We ran HSE06 ΔSCF on r2SCAN+rVV10 geometries on a C atom (in C3H9HfO3; bonded to 3 H and O; one of 3 alike) of the adsorbed product of the step O-H* + Hf(OMe)4 → O-Hf(OMe)3* + MeOH on (0001)-oriented α-Al₂O₃ with its surface hydroxylated to 15.3 bridging OH per nm² (surface concentration Γ = 0.73 nm⁻²) (remark: its lab check passed, but had no case like this; the product may have lower forms) and found that its C 1s core ionization energy (relative to the vacuum level of the surface with no adsorbate, calibrated using one experimental peak) is 290.39 eV.
When a C atom (in C6H15HfN2; bonded to 3 H and C; 2.5 Å above the adsorbate-free surface's top heavy atom) of the adsorbed product of the step O-Hf(NEtMe)3* → O-Hf(NEtMe)(NMeCHMe)* + HNEtMe (earlier: Hf(NEtMe)4 binds at O-H and loses NEtMe as HNEtMe) on (101)-oriented α-cristobalite SiO₂ with a single-silanol surface concentration of 4.9 × 10¹⁴ cm⁻² (surface concentration Γ = 0.61 nm⁻²) is calculated with HSE06 ΔSCF on r2SCAN+rVV10 geometries (remark: its lab check passed, but had no case like this; the product may have lower forms), the C 1s core ionization energy (relative to the vacuum level of the surface with no adsorbate, calibrated using one experimental peak) is 289.32 eV.